Calculations on Zr3SiO8 (I-42m) with r2SCANh yield a total magnetic moment per atom of 0.00 μ_B/atom.